{"compound": "P6422 TaSi2(10-10) on P-43m Cu3TaSe4(110)", "method": "r2SCAN+rVV10 with HSE06 band edges", "remark": "this method failed a lab check: a barrier's change between two metals on one substrate", "n-type Schottky barrier [eV]": 1.21, "p-type Schottky barrier [eV]": 1.19}
{"compound": "MgTe/ZnxCd1−xTe (x = 0.0625) heterojunction, strained to CdTe (001)", "method": "HSE06+SOC", "ΔEc (Zn0.0625Cd0.9375Te relative to MgTe) [eV]": -0.980, "ΔEv (MgTe relative to Zn0.0625Cd0.9375Te) [eV]": -0.686, "calculated bandgap of MgTe [eV]": 2.935, "calculated bandgap of Zn0.0625Cd0.9375Te [eV]": 1.268}
{"compound": "La(0001) [P63/mmc] on top of LiTaO3(11-20) [R3c]", "method": "r2SCAN+rVV10", "shortest nearest-neighbor distance across the interface [Å]": 2.33, "interface dipole [eV]": -0.92}
{"compound": "film of LaSn3(100) [Pm-3m] on Cr2O3(10-11) [R-3c]", "method": "r2SCAN+rVV10 with HSE06 band edges", "remark": "this method failed a lab check: a barrier's change between two metals on one substrate", "n-type Schottky barrier [eV]": 1.98, "p-type Schottky barrier [eV]": 2.57}
{"compound": "Y(0001)/KCl(001) (rock salt structure) interface", "method": "r2SCAN+rVV10 with HSE06 band edges", "n-type Schottky barrier [eV]": 1.31}
{"compound": "vertical PtSeTe/PtSTe heterostructure of monolayers", "method": "r2SCAN+rVV10 with HSE06 band edges", "ΔEc (PtSeTe relative to PtSTe) [eV]": 0.051}
{"compound": "vertical SnS/Cu2WS4 heterostructure of monolayers", "method": "r2SCAN+rVV10 with HSE06 band edges", "ΔEc (SnS relative to Cu2WS4) [eV]": 0.783}
{"compound": "InxGa1−xN (x = 0.125)/InxAl1−xN (x = 0.1875) heterojunction, strained to GaN (10−10)", "method": "HSE06+SOC", "ΔEc (In0.1875Al0.8125N relative to In0.125Ga0.875N) [eV]": 0.537, "calculated bandgap of In0.125Ga0.875N [eV]": 2.769, "calculated bandgap of In0.1875Al0.8125N [eV]": 3.589}